LDA gives the (110) L10 PdAu surface (t_film = 6.0 Å) (remark: doubtful) an average DOS within approximately ±0.2 eV of the Fermi level of 1.052 states/eV per atom. LDA predicts that the (10-11) trigonal LaAl2Pb2 surface in P-3m1, #164 (t_film = 3.6 Å) has a work function of 4.1 eV. AM05 predicts that the point defect P_C (site 3 of 3) in rhombohedral Hf3ZrC3N in R3m, #160 (site fraction 1/12) (remark: doubtful: it includes the strain energy of another functional's geometry) has a substitution energy of 1.0 eV. LDA gives orthorhombic CuSe (copper(II) selenide) in Pmmn, #59 a formation energy per atom of -0.1 eV per atom. Experiment gives CuSe (α, P63/mmc) a formation enthalpy of -39.5 kJ/mol (298.15 K, direct synthesis calorimetry).